Simulation summary

## Hf2MoS6 (space group R-3)
r²SCAN+rVV10 results
bulk modulus K: 40 GPa

## Al2Ag3Ca (space group Cmmm)
PET-OMAD-S (machine-learned potential) results
bulk modulus K: 78 GPa

## CuV3Ti2 (space group R-3m)
MACE-MPA-0 (machine-learned potential) results
bulk modulus K: 129 GPa

## YScSeS (space group Cm)
DFT (PBEsol) results
bulk modulus K: 95 GPa

## Sr4SeSBr4 (space group C2/m)
rVV10 results
bulk modulus K: 23 GPa

## Au2RhY (space group I4/mmm)
DFT (PBEsol) results
bulk modulus K: 151 GPa

## Zn2PdHf (space group F-43m)
DFT (PBEsol) results
bulk modulus K: 143 GPa

## Fe3Mn5 (space group R32)
MEAM (force field) results
bulk modulus K: 142 GPa

## Sc2Se2Te (space group Immm)
DFT (PBEsol) results
bulk modulus K: 45 GPa

## ZnAuZr2 (space group P4/mmm)
HSE06 hybrid DFT results
bulk modulus K: 117 GPa

## IrAgS2 (space group P-3m1)
rev-vdW-DF2 results
bulk modulus K: 105 GPa

## AlCoCuTi (space group F-43m)
HSE06 hybrid DFT results
remark: doubtful: a missing or small moment may come from starting with too little spin, or none
bulk modulus K: 172 GPa

## CuNiV2 (space group P4/mmm)
DFT (PBEsol) results
bulk modulus K: 206 GPa

## Ta2W2C3 (space group C2/m)
HSE06 hybrid DFT results
bulk modulus K: 330 GPa

## HfAgZn2 (space group F-43m)
HSE06 hybrid DFT results
bulk modulus K: 110 GPa

## ZnHfSc2N (space group P4/mmm)
DFT (PBEsol) results
bulk modulus K: 132 GPa

## Cu3MoTi4 (space group P4/mmm)
EAM (force field) results
bulk modulus K: 124 GPa

## AlCuPtRu (space group F-43m)
HISS results
bulk modulus K: 225 GPa

## Sb2Te2SeS (space group P-1)
DFT-LDA results
bulk modulus K: 29 GPa

## Zn2Pb3S5 (space group C2/m)
DFT (PBEsol) results
bulk modulus K: 34 GPa

## SnNa2GeI6 (space group R3)
HISS results
bulk modulus K: 7 GPa

## Cu2HgSnTe3Se (space group Cm)
MACE-MPA-0 (machine-learned potential) results
bulk modulus K: 42 GPa

## Sc5In3N8 (space group R-3m)
DFT (PBEsol) results
bulk modulus K: 201 GPa

## VZr3C2N2 (space group R-3m)
PET-OMat-S (machine-learned potential) results
remark: not the ground state
bulk modulus K: 224 GPa

## TaPt (space group Cmcm)
DFT (PBEsol) results
bulk modulus K: 258 GPa

## InScY2N4 (space group Cmmm)
DFT (PBEsol) results
bulk modulus K: 177 GPa

## VNb4CN4 (space group P-6m2)
PET-OMat-S (machine-learned potential) results
bulk modulus K: 301 GPa

## ZnFe2Y3 (space group P4/mmm)
DFT (PBEsol) results
remark: doubtful: it relaxed to a cell whose proportions differ from the given one's by over 8%
bulk modulus K: 68 GPa

## Al3InSc2As6 (space group Pm)
PET-OMat-S (machine-learned potential) results
bulk modulus K: 74 GPa

## ordered In0.5Ga0.5Sb (space group Cm)
DFT (PBEsol) results
bulk modulus K: 46 GPa

## Sc6CoIr3Sn2 (space group I4mm)
r2SCAN meta-GGA results
bulk modulus K: 106 GPa

## Pd2W (space group Immm)
HSE06 hybrid DFT results
bulk modulus K: 268 GPa